{"compound": "ordered In0.4Al0.6N", "space_group": "I-4m2", "system": "neutral vacant N site (site 3 of 3), vs. pure elements, 50 atoms/cell", "method": "MACE-MPA-0 (machine-learned potential)", "defect formation enthalpy ΔH_f [eV]": 2.32}
{"compound": "In2NP", "space_group": "Pmm2", "system": "neutral In interstitial, 24-atom cell, from the pure elements", "method": "r2SCAN+D4", "remark": "doubtful: it includes the strain energy of another functional's geometry", "defect formation enthalpy ΔH_f [eV]": 3.49}
{"compound": "Ba2ScTaO6", "space_group": "P4/mmm", "system": "neutral antisite Sc on the Ta sublattice, vs. pure elements, 40 atoms/cell", "method": "HSE06", "remark": "doubtful: it includes the strain energy of another functional's geometry", "defect formation enthalpy ΔH_f [eV]": 4.89}
{"compound": "SrAgBiSe3", "space_group": "P21/m", "system": "neutral vacant Bi site, vs. pure elements, 24 atoms/cell", "method": "optB86b-vdW", "remark": "doubtful: it includes the strain energy of another functional's geometry", "defect formation enthalpy ΔH_f [eV]": 3.37}
{"compound": "Y4SnBi2", "space_group": "I-42d", "system": "neutral Y self-interstitial, vs. pure elements, 28 atoms/cell", "method": "PBEsol", "defect formation enthalpy ΔH_f [eV]": 2.86}
{"compound": "HfSnTe4", "space_group": "Cmc21", "system": "neutral Xe interstitial, vs. pure elements, 36 atoms/cell", "method": "HSE06+D3(BJ)", "remark": "doubtful: it includes the strain energy of another functional's geometry", "defect formation enthalpy ΔH_f [eV]": 2.65}
{"compound": "LaPd8Ni4", "space_group": "I4/mmm", "system": "neutral N interstitial, vs. pure elements, 26 atoms/cell", "method": "r2SCAN", "defect formation enthalpy ΔH_f [eV]": 1.08}
{"compound": "MgY2AlN", "space_group": "P4/mmm", "system": "neutral Y vacancy, 30-atom cell, from the pure elements", "method": "r2SCAN", "defect formation enthalpy ΔH_f [eV]": 3.88}
{"compound": "KNa2LaCl6", "space_group": "R3", "system": "neutral antisite La on the Na sublattice (site 2 of 2), vs. pure elements, 30 atoms/cell", "method": "r2SCAN", "defect formation enthalpy ΔH_f [eV]": 1.48}
{"compound": "BaCa3Al8", "space_group": "Cm", "system": "neutral Ca interstitial, 36-atom cell, from the pure elements", "method": "PBEsol", "defect formation enthalpy ΔH_f [eV]": 3.58}
{"compound": "ordered Mg0.75Cd0.25Se", "space_group": "P-43m", "system": "neutral vacant Cd site, vs. pure elements, 32 atoms/cell", "method": "HSE06", "remark": "doubtful: it includes the strain energy of another functional's geometry", "defect formation enthalpy ΔH_f [eV]": 4.74}
{"compound": "Cd5ZnS4Se2", "space_group": "Pmm2", "system": "neutral S vacancy (site 2 of 3), 24-atom cell, from the pure elements", "method": "r2SCAN", "defect formation enthalpy ΔH_f [eV]": 3.13}